DFT results

At the HSE level, Cu2CrO5 (I4_1/a, #88) shows an average altermagnetic splitting ⟨ΔE⟩ from HSE06 of 0.103 eV.
At the a study of an altermagnet's splitting in HSE06 (with r2SCAN's k-mesh correction) level, ScCrS3 (P6_322, #182) (remark: from a coarse k-mesh) shows an average altermagnetic splitting ⟨ΔE⟩ from HSE06 of 0.038 eV.